Calculated properties

an asymmetric grain boundary in MnP-type RhSi with boundary planes (5 -1 2) and (2 -1 -1) and a misorientation angle of 42° was studied in DFT (r2SCAN) (remark: a lower structure may exist), where its excess volume per area equals 0.10 Å, its shortest Si-Si distance equals 2.38 Å, its shortest Si-Rh distance equals 2.25 Å and its shortest Rh-Rh distance equals 2.75 Å.
Within DFT (r2SCAN), the asymmetric 35.4° grain boundary (1 -4 1)/(-11 -4 5) (Σ27) in fcc Cu is found to have an excess volume per area of 0.30 Å and a shortest Cu-Cu distance of 2.29 Å.
the aluminum-rich antiphase boundary in CsCl-type RuAl lying on (1 1 1) with a phase shift of 1/2[1 -1 1] was studied in DFT (r2SCAN), where its excess volume per area (against the perfect crystal with as many atoms) equals 0.24 Å, its shortest Al-Al distance equals 2.69 Å, its shortest Al-Ru distance equals 2.52 Å and its shortest Ru-Ru distance equals 2.59 Å.
the asymmetric 43.2° grain boundary (5 -8 4)/(-10 -2 1) (Σ35) in L12 Zr3Al was studied in DFT (r2SCAN), where its excess volume per area equals 0.23 Å, its shortest Al-Al distance equals 2.75 Å, its shortest Al-Zr distance equals 2.76 Å and its shortest Zr-Zr distance equals 2.72 Å.
the asymmetric 43.2° grain boundary (5 -8 4)/(-10 -2 1) (Σ35) in fcc Rh was studied in DFT (r2SCAN), where its excess volume per area equals 0.33 Å and its shortest Rh-Rh distance equals 2.38 Å.
Within DFT (r2SCAN), the C11b MoSi<sub>2</sub> (9 2 -1)/(-4 3 -19) 88° asymmetric grain boundary is found to have an excess volume per area of 0.34 Å, a shortest Si-Si distance of 2.31 Å, a shortest Si-Mo distance of 2.27 Å and a shortest Mo-Mo distance of 2.90 Å.
the asymmetric 43.2° grain boundary (5 -8 4)/(-10 -2 1) (Σ35) in bcc W was studied in DFT (r2SCAN), where its excess volume per area equals 0.27 Å and its shortest W-W distance equals 2.47 Å.
the Lu-rich antiphase boundary on (1 0 1) with displacement vector 1/2[1 -1 0] in L12 Al3Lu was studied in DFT (r2SCAN), where its excess volume per area (against the perfect crystal with as many atoms) equals 0.32 Å, its shortest Al-Al distance equals 2.87 Å, its shortest Al-Lu distance equals 2.89 Å and its shortest Lu-Lu distance equals 3.17 Å.